Compound	Space group	System	Theory	Result	measured
rock-salt CNb	Fm-3m, #225	(111) biaxial strain, ε = -0.8%	PBEsol	in-plane ρ0 × λ (⊥ c) 6.945 10⁻¹⁶ Ω m²; c-axis resistivity scaling figure of merit (ρ0λ) 7.096 10⁻¹⁶ Ω m²; strain energy per atom 2.737 meV per atom; direction-averaged in-plane stress σip (positive for tension) -5.044 GPa	-
B2 IrAl	Pm-3m	-	PBEsol	lattice parameter along the a axis 2.989 Å; ρ 13.63 g/cm^3; mean nearest-neighbor separation 2.588 Å	a = 2.987 Å (B2, Ir-rich, nominal 49 at.% Al, powder metallurgy alloy, XRD), density = 13.709 g/cm³ (X-ray)
D022 VAl3	I4/mmm	-	r2SCAN	V/N 14.4 Å³ per atom	-
vacancy-ordered double perovskite Cs2TeCl6	Fm-3m	-	PBEsol	Voigt–Reuss–Hill shear modulus 6.22 GPa; modulus of elasticity (Hill average) 15.71 GPa; single-crystal elastic constant C11 17.62 GPa; single-crystal elastic constant C12 7.81 GPa; single-crystal elastic constant C44 7.28 GPa	-
MgO2Zn	P4/mmm, #123	-	PBE	Voigt–Reuss–Hill shear modulus 87.73 GPa; modulus of elasticity (Hill average) 222.3 GPa; highest zone-center phonon frequency of the computed cell 481.1 cm-1; Hill-averaged Poisson ratio 0.267; speed of sound (longitudinal, polycrystalline) 7.356 km/s; transverse sound velocity vt of the polycrystalline aggregate 4.147 km/s	-
CN2Nb2Ti	P-6m2, #187	-	PBEsol	E_f -1.05 eV per atom	-
antifluorite Mg2Si	-	+2.4% [111] uniaxial strain	PBE	strain energy per atom 3.916 meV per atom; σ (uniaxial, tension positive) 2.332 GPa	-
AlN2W	P3m1, #156	-	r2SCAN	V/N 11.1 Å³ per atom	-